near-interfacial V_O defect with one F atom added, a-HfO2 on a-InGaZn4O7, in the amorphous HfO2, 0.2 Å away from interface 1; r2SCAN meta-GGA (remark: one site in one model; the defect moves or rebonds away from this site; a lower structure may be missing; its depth differs with its charge; not checked against measurements); binding energy versus interstitial F 4.1 Å into amorphous HfO2, positive if bound, p-type limit with EF at the a-InGaZn4O7 VBM 0.11 eV; fluorine binding energy with respect to interstitial F 4.1 Å into amorphous HfO2 (positive = bound), Fermi level in the middle of the amorphous InGaZn4O7 band gap 0.11 eV; F dissociation energy to interstitial F 4.1 Å into a-HfO2, EF at the CBM of a-InGaZn4O7 0.11 eV